{"formula": "cubic InN", "case": "(110)-oriented surface, 3.6 Å film", "xc": "HSE06", "electron affinity [eV]": 4.07, "experiment": "InN (P63mc): electron affinity = 5.8 eV (approximate value)"}